First-principles data

Within DFT-PBEsol, a Ru-on-Co substitution in La3CoBi (#166) (1 in 7) is found to have a near-Fermi-level density of states (DOS, window half-width ≈ 0.4 eV) of 0.883 states/eV per atom.

A neutral La monovacancy in La2IrNi4Sb3 (#115) (30-atom cell) was studied in DFT-r2SCAN, where its near-Fermi-level density of states (DOS, window half-width ≈ 0.4 eV) equals 0.907 states/eV per atom.

Within DFT-HSE06, a neutral Nb monovacancy (14-fold site) in Nb8Pd (#139) (27-atom cell) is found to have a near-Fermi-level density of states (DOS, window half-width ≈ 0.4 eV) of 0.734 states/eV per atom.

V8Au2AlSiB4 (#44) was studied in r²SCAN+D3(BJ), where its near-Fermi-level density of states (DOS, window half-width ≈ 0.4 eV) equals 0.475 states/eV per atom and its V4AuAlB2–V4AuSiB2 mixing energy (P-6m2 endmembers as reference) equals -3.300 meV per atom.